| compound | space group | system | theory | formation energy [eV atom⁻¹] | experiment |
|---|---|---|---|---|---|
| BaSi(PO4)2 | #12 | - | hybrid DFT (HSE06) | -2.73 | - |
| MnSn4Te5 | #31 | - | DFT (r2SCAN) | -0.32 | - |
| K2CuFeCl6 | C2/m | - | r2SCAN+rVV10 | -1.54 | - |
| LuCrB4 | Cmmm | - | DFT (r2SCAN) | -0.73 | - |
| RbCoMn3O8 | R-3m | - | r2SCAN+rVV10 | -1.96 | - |
| KFeAs2O7 | P21 | - | r2SCAN+U | -1.66 | - |
| CeMnRu2Si2 | Cmmm | - | DFT (r2SCAN) | -0.65 | - |
| Ga2Al4O9 | #12 | - | DFT (r2SCAN) | -2.89 | - |
| LiMg3S2Br3 | #156 | spin polarisation off | r2SCAN+rVV10 | -1.63 | - |
| BaMnP2 | Imm2 | - | DFT (r2SCAN) | -0.95 | - |
| CrTcF6 | I4/mmm | - | r2SCAN+U | -2.56 | - |
| TlF | #198 | - | DFT (PBE) | -1.71 | TlF (Pbcm): formation enthalpy -312.5 kJ/mol (298 K) |
| CsFeI4 | #62 | - | r2SCAN+U+rVV10 | -0.79 | - |
| TlYSn2S4 | R-3m | - | DFT (r2SCAN) | -1.04 | - |
| Be4OF6 | #146 | - | r2SCAN+rVV10 | -3.38 | - |
| TlCu2VS4 | #3 | - | DFT (r2SCAN) | -0.72 | - |
| MoS2 | #194 | - | DFT (PBE) | -0.89 | MoS2 (hexagonal, P63/mmc): formation enthalpy -275.7 kJ/mol (298 K) |
| Li2AgSn | Fm-3m | - | DFT (PBE) | -0.31 | - |
| KNaSrSn | #216 | - | DFT (r2SCAN) | -0.38 | - |
| KInSn2 | #20 | - | DFT (r2SCAN) | -0.27 | - |
| Fe4V3O13 | R3m | - | r2SCAN+U | -1.89 | - |
| MgCoNi6H2 | #225 | - | DFT (r2SCAN) | -0.03 | - |
| Lu2WO6 | C2/c | - | hybrid DFT (HSE06) | -3.05 | - |
| ordered K0.5Li1.5S | #129 | - | r2SCAN+rVV10 | -1.47 | - |
| CoFeVO4 | #8 | - | DFT (r2SCAN) | -1.90 | - |
| MgTiN2 | R-3m | - | DFT (PBE) | -1.31 | - |
| Na2HgPdF6 | #14 | - | DFT (r2SCAN) | -2.08 | - |
| rock-salt CoO | - | - | HSE06+D3 | -1.46 | formation enthalpy -55.2 kcal/mol (298 K) |
| U2SbN2 | #139 | - | r2SCAN+rVV10 | -1.50 | - |
| Ni2ZnGeSi | P3m1 | - | DFT (r2SCAN) | -0.28 | - |
| KNiF4 | #55 | - | r2SCAN+rVV10 | -2.42 | - |
| CsCu2NiF9 | #65 | - | DFT (r2SCAN) | -2.08 | - |